According to ωB97X-D3(BJ), gaseous [(AlMe2Cl)2]⁺ (doublet, cation of: chlorodimethylaluminium dimer) has a Hirshfeld charge on each Al atom of 0.52 e, a least positive Hirshfeld charge on one methyl ligand of -0.12 e, a most positive Hirshfeld charge on one methyl ligand of 0.27 e, a Hirshfeld charge on each Cl atom of -0.02 e, a lowest Hirshfeld spin population on one Al atom of 0.00 and a highest Hirshfeld spin population on one Al atom of 0.12.
According to ωB97X-D3(BJ), gaseous [AlBr3]2 (name: aluminium tribromide dimer) has a Hirshfeld charge on each Al atom of 0.33 e, a least positive Hirshfeld charge on one Br atom of -0.17 e and a most positive Hirshfeld charge on one Br atom of 0.01 e.
At the ωB97X-D3(BJ) level, gaseous Al2Cl6⁻ (doublet, rearranged, anion of: aluminium trichloride dimer) shows a Hirshfeld charge on each Al atom of 0.30 e, a Hirshfeld charge on each Cl atom of -0.27 e, a Hirshfeld spin population on each Al atom of 0.32 and a Hirshfeld spin population on each Cl atom of 0.06.
At the ωB97X-D3(BJ) level, gaseous Al2Me6⁻ (doublet, rearranged, anion of: trimethylaluminium dimer) shows a Hirshfeld charge on each Al atom of 0.37 e and a Hirshfeld spin population on each Al atom of 0.34.